First-principles data

compound, space group, functional, result
Zr2Ni4AlSi3, P-4m2, r2SCAN meta-GGA, Zr 4d orbital occupancy per atom 3.1; occupied Zr 4d band center relative to the Fermi level -2.49 eV; Ni 3d orbital occupancy per atom 8.9; occupied Ni 3d band center relative to the Fermi level -2.53 eV; Al 3p orbital occupancy per atom 2.4; occupied Al 3p band center relative to the Fermi level -4.15 eV
RbBaCrCl6, P-31c, r2SCAN+U+rVV10, Cl 3p orbital occupancy per atom 5.6; Cl 3p-band center vs. VBM (occupied states) -1.36 eV
NaBaNdSi3O9, P2_12_12_1, r2SCAN meta-GGA, O 2p orbital occupancy per atom 5.1; O 2p-band center vs. VBM (occupied states) -2.09 eV
LiPuBr5, C2/c, r2SCAN+U, Pu 6d orbital occupancy per atom 2.2; Pu 5f orbital occupancy per atom 4.9; Pu 5f-band center vs. VBM (occupied states) -1.81 eV; Br 4p orbital occupancy per atom 5.3; Br 4p-band center vs. VBM (occupied states) -1.26 eV
Pb5Bi2S8, P-3m1, r2SCAN+rVV10, S 3p orbital occupancy per atom 4.7; S 3p-band center vs. VBM (occupied states) -2.68 eV
Ba2NiPd3Sb4, P-4m2, r2SCAN meta-GGA, Sb 5s orbital occupancy per atom 1.7; occupied Sb 5s band center relative to the Fermi level -9.52 eV; Sb 5p orbital occupancy per atom 3.8; occupied Sb 5p band center relative to the Fermi level -3.11 eV
CaPt2Ga4, Pnma, r2SCAN meta-GGA, Pt 5d orbital occupancy per atom 9.0; occupied Pt 5d band center relative to the Fermi level -3.82 eV; Ga 4s orbital occupancy per atom 1.2; occupied Ga 4s band center relative to the Fermi level -6.57 eV; Ga 4p orbital occupancy per atom 2.2; occupied Ga 4p band center relative to the Fermi level -3.58 eV
MnCoGe, Ima2, r2SCAN meta-GGA, Mn 3d orbital occupancy per atom 5.7; occupied Mn 3d band center relative to the Fermi level -3.12 eV; Co 3d orbital occupancy per atom 8.0; occupied Co 3d band center relative to the Fermi level -2.28 eV; Ge 4s orbital occupancy per atom 1.5; occupied Ge 4s band center relative to the Fermi level -10.01 eV